Calculated properties

When the (001) surface of In7GaO12 [C2/c] (ending in In over In2O6 and, on the other side, ending in InO2 over InGaO2) is calculated with DFT-r2SCAN, the mean surface excess energy per unit area is 1.32 J/m², the occupied surface-state energy relative to the VBM is 0.35 eV and the half the trace of the mean surface stress tensor (tensile positive) is 1.3 N/m.